Calculated properties

Compound & System & Method & Remark & Change in surface dipole moment per simulation cell upon adsorption (positive when its positive end faces outward) [e Å] & Zero-point correction to the adsorption energy, ΔE_ZPE [eV] & Entropy of adsorption in the harmonic approximation at 250 °C and 1 bar [J/(mol K)] \\
\hline
methylated amorphous SiO2 (a model of SiOCH), with 2.8 Si-CH3 and 1.4 OH per nm², carrying the product of O-H* + CoCp(CO)2 → O-Co(CO)2* + CpH & H2 adsorbed, lateral cell area: 1.45 nm² & r2SCAN+rVV10 & one patch of a glass that a learned potential made; the slab may have a lower form & 0.14 & 0.15 & -110 \\
amorphous Si3N4 with 4.3 NH2 and 4.3 NH per nm² & bis(ethylcyclopentadienyl)manganese adsorbed, 1.16 nm² cell & r2SCAN+rVV10 & crowded by its periodic images; includes a change of spin, on which the methods differ by about 1 eV; one patch of a glass that a learned potential made; the slab has a lower form & 0.00 & 0.10 & -251 \\